SrBaCaNSb [No. 47] by r²SCAN → volume 28.3 Å³/atom
Sb2AsS2 [No. 12], Pd atom occupying a S lattice site (PdS) (3-fold site), site fraction 1/12 by r2SCAN+rVV10 → substitution energy 1.04 eV
SnMoTe4 [No. 187], neutral vacant Te site (VTe) (next to 3 Mo), 24-atom supercell, referenced to the pure elements by r²SCAN (remark: doubtful: it includes the strain energy of another functional's geometry) → formation energy 3.17 eV
Hf2Zr2Co2In5 [P2/m], neutral Co-on-In antisite (next to 1 Co, 4 Hf, 5 In and 2 Zr), 33-atom cell, from the pure elements by r²SCAN (remark: doubtful: the cells may be in different spin or electronic states, so their differences needn't come from the stated change) → formation energy 1.23 eV
PdGaO2 [P63/mmc] by GGA-PBEsol → density of states within about 0.4 eV of the Fermi level 0.173 states/eV per atom
CaIrO3 [R-3], (0001) surface, 4.8 Å film by optB88-vdW → work function 1.57 eV
(11-20) YPt2Al surface [No. 166], slab thickness = 4.3 Å by GGA-PBEsol → work function 4.29 eV
TiCo2Al, (100) film, about 9 Å thick (on the ordered crystal's own axes), with Ga for the outermost Al by GGA-PBEsol → mean distance to the nearest neighbour 2.393 Å, height between the outermost atoms 8.075 Å, distance from a replaced site to the nearest atom of the rest of the film 2.534 Å
titanium trisulfide [No. 11], Lu atom occupying a Ti lattice site (LuTi), site fraction 1/8 by HSE06+D3(BJ) → substitution energy 0.10 eV
(001) YbNi4As2 surface [No. 136], slab thickness = 3.7 Å by HSE06 → work function 4.31 eV
(100) ScCoFeGe2 surface [No. 119], slab thickness = 7.7 Å by GGA-PBEsol (remark: doubtful) → surface energy 2.03 J/m2
CsCrVCl6 [No. 149] by r²SCAN → lattice constant a 6.281 Å, lattice constant c 7.921 Å
Rb2PoBr6 [Fm-3m], (111) surface, 12.5 Å film by TASK → ionization potential 6.80 eV
LuCd8S9 [No. 8], near pair by MS1 (remark: doubtful: it includes the strain energy of another functional's geometry) → interaction energy of the pair (negative for attraction) 0.426 eV
hexagonal YH3O3 [P63/m], (0001) surface, 8.7 Å film by GGA-PBEsol → surface energy 0.72 J/m2
In3Al2NP4 [No. 8], neutral interstitial Li atom (Li_i), cell size N_atoms = 30 by r²SCAN → largest shift of a host atom 0.125 Å